Task: estimate the r²SCAN result for B6 Mg2 Ni21 (Fm-3m).
Answer: electrons per atom (filled shells, Ni 3d) 8.8, band centre from the Fermi level (filled shells, Ni 3d) -2.07 eV, electrons per atom (filled shells, B 2p) 2.8 and band centre from the Fermi level (filled shells, B 2p) -4.77 eV

Q: What does r²SCAN give for B3 Co1 Cr3 (Cmcm)?
A: The electrons per atom (filled shells, Cr 3d) is 5.1, the band centre from the Fermi level (filled shells, Cr 3d) is -2.68 eV, the electrons per atom (filled shells, Co 3d) is 7.8, the band centre from the Fermi level (filled shells, Co 3d) is -2.43 eV, the electrons per atom (filled shells, B 2p) is 2.6 and the band centre from the Fermi level (filled shells, B 2p) is -4.97 eV.

Task: estimate the r2SCAN+rVV10 result for C10H9ClCuN2O5 (C2/m).
Answer: electrons per atom (filled shells, C 2p) 2.6, band centre from the valence band top (filled shells, C 2p) -5.55 eV, electrons per atom (filled shells, O 2p) 4.8, band centre from the valence band top (filled shells, O 2p) -4.16 eV, electrons per atom (filled shells, Cl 3p) 1.4 and band centre from the valence band top (filled shells, Cl 3p) -8.84 eV

Q: What does r2SCAN+U give for Ca2 Cr1 F8 (P-1)?
A: The electrons per atom (filled shells, Cr 3d) is 3.6, the band centre from the valence band top (filled shells, Cr 3d) is -3.39 eV, the electrons per atom (filled shells, F 2p) is 5.6 and the band centre from the valence band top (filled shells, F 2p) is -2.63 eV.

Q: What does r²SCAN give for N2 P1 S1 Zr4 (P-6m2)?
A: The electrons per atom (filled shells, Zr 4d) is 2.8, the band centre from the Fermi level (filled shells, Zr 4d) is -3.61 eV, the electrons per atom (filled shells, P 3p) is 3.8, the band centre from the Fermi level (filled shells, P 3p) is -3.57 eV, the electrons per atom (filled shells, N 2p) is 4.1 and the band centre from the Fermi level (filled shells, N 2p) is -5.46 eV.

Task: estimate the r²SCAN result for Al1 Cs3 O3 (P21/c).
Answer: electrons per atom (filled shells, Cs 5p) 5.9, band centre from the valence band top (filled shells, Cs 5p) -8.00 eV, electrons per atom (filled shells, Al 3p) 0.8, band centre from the valence band top (filled shells, Al 3p) -2.44 eV, electrons per atom (filled shells, O 2p) 5.3 and band centre from the valence band top (filled shells, O 2p) -1.14 eV

Q: What does r²SCAN give for Co1 Hf1 Ir1 Zn1 (F-43m)?
A: The electrons per atom (filled shells, Zn 3d) is 9.9 and the band centre from the Fermi level (filled shells, Zn 3d) is -6.98 eV.

Q: What does r2SCAN+rVV10 give for PdIrTe4 (P2/m)?
A: The electrons per atom (filled shells, Te 5p) is 4.1 and the band centre from the Fermi level (filled shells, Te 5p) is -3.41 eV.

Q: What does r²SCAN give for In2 Ir1 Zr1 (Cmcm)?
A: The electrons per atom (filled shells, Zr 4d) is 2.9, the band centre from the Fermi level (filled shells, Zr 4d) is -2.48 eV, the electrons per atom (filled shells, Ir 5d) is 8.1, the band centre from the Fermi level (filled shells, Ir 5d) is -2.94 eV, the electrons per atom (filled shells, In 5s) is 1.1 and the band centre from the Fermi level (filled shells, In 5s) is -6.27 eV.

Task: estimate the r2SCAN+rVV10 result for C5H6ClN3O3 (P21/c).
Answer: electrons per atom (filled shells, C 2p) 2.6, band centre from the valence band top (filled shells, C 2p) -5.55 eV, electrons per atom (filled shells, H 1s) 0.6, band centre from the valence band top (filled shells, H 1s) -7.09 eV, electrons per atom (filled shells, O 2p) 4.5 and band centre from the valence band top (filled shells, O 2p) -3.27 eV

Task: estimate the r2SCAN+rVV10 result for Se4 Ta3 Te2 (P-6m2).
Answer: electrons per atom (filled shells, Se 4p) 4.4 and band centre from the Fermi level (filled shells, Se 4p) -3.21 eV

Task: estimate the r2SCAN+rVV10 result for C12H13F3N2O4 (P21).
Answer: electrons per atom (filled shells, C 2p) 2.5, band centre from the valence band top (filled shells, C 2p) -4.68 eV, electrons per atom (filled shells, H 1s) 0.6, band centre from the valence band top (filled shells, H 1s) -5.53 eV, electrons per atom (filled shells, O 2p) 4.5 and band centre from the valence band top (filled shells, O 2p) -3.38 eV